r2SCAN gives a (112) slab of tetragonal HgAsP (space group P4$_{1}$2$_{1}$2) a surface energy of 0.4 J/m².

r2SCAN+rVV10 predicts that a (110) slab of cubic LaRu$_{3}$C (space group Pm$\bar{3}$m) has a surface energy of 2.2 J/m².

r2SCAN predicts that a (201) slab of tetragonal Co$_{3}$PtGa$_{4}$ (space group P4/mmm) has a surface energy of 1.2 J/m².

Experimentally, SiC (phase not stated) has a mean surface energy of 2.8 J/m² (ceramic). r2SCAN predicts that a (110) slab of cubic SiC (space group Pm$\bar{3}$n) has a surface energy of 1.5 J/m².

r2SCAN+rVV10 gives a (110) slab of tetragonal PH$_{4}$Br (space group P4/nmm) a surface energy of 0.4 J/m².

r2SCAN+rVV10 gives a (105) slab of tetragonal NaAcS$_{2}$ (space group I4$_{1}$/amd) a surface energy of 0.7 J/m².

r2SCAN+rVV10 predicts that a (100) slab of tetragonal LiBiSiS$_{4}$ (space group P4/nbm) has a surface energy of 0.2 J/m².

r2SCAN predicts that a (331) slab of cubic Gd$_{2}$Ni$_{2}$O$_{7}$ (space group Fd$\bar{3}$m) (remark: may be polar) has a surface energy of 1.3 J/m².